First-principles data

DFT-PBEsol run on rhombohedral CuZn in R3̄m finished: mean density of states in a window of roughly ±0.2 eV centred on EF = 0.271 states/eV per atom, ⟨vF⟩ = 11.60 10⁵ m/s
DFT (LDA) run on hexagonal TiSe (titanium monoselenide) in P6₃/mmc, using the TiS cell parameters finished: mean density of states in a window of roughly ±0.2 eV centred on EF = 0.479 states/eV per atom
DFT-PBE run on Sr2RuNbO6 in I4/m, -1% biaxial strain in the (001) plane finished: mean density of states in a window of roughly ±0.2 eV centred on EF = 0.331 states/eV per atom, spin polarisation in the vicinity of the Fermi level = -86.61 %, largest local spin magnetic moment μ_spin = 0.767 μ_B, energy relative to the unstrained structure = 2.705 meV per atom, average in-plane stress (σxx + σyy)/2 (tensile > 0) = -3.122 GPa
RPBE run on LaHf3Bi5 in P-62m finished: mean density of states in a window of roughly ±0.2 eV centred on EF = 0.549 states/eV per atom
revPBE run on monoclinic FeCoB₂ in P2₁/m, under uniaxial strain of +1.5% in the [001] direction finished: mean density of states in a window of roughly ±0.2 eV centred on EF = 0.632 states/eV per atom, spin polarisation in the vicinity of the Fermi level = -66.04 %, largest local spin magnetic moment μ_spin = 1.100 μ_B
DFT-PBE run on monoclinic AlRh in C2/m finished: mean density of states in a window of roughly ±0.2 eV centred on EF = 0.507 states/eV per atom, ⟨vF⟩ = 5.074 10⁵ m/s
DFT-r2SCAN run on hcp La in P63/mmc, +0.8% biaxial strain in the (0001) plane finished: mean density of states in a window of roughly ±0.2 eV centred on EF = 1.902 states/eV per atom, ⟨vF⟩ = 3.547 10⁵ m/s, energy relative to the unstrained structure = 0.917 meV per atom, average in-plane stress (σxx + σyy)/2 (tensile > 0) = 0.416 GPa
PW91 run on hexagonal Ba₂CuSe₃ in P6̄ finished: mean density of states in a window of roughly ±0.2 eV centred on EF = 0.796 states/eV per atom, spin polarisation in the vicinity of the Fermi level = -18.67 %, largest local spin magnetic moment μ_spin = 0.248 μ_B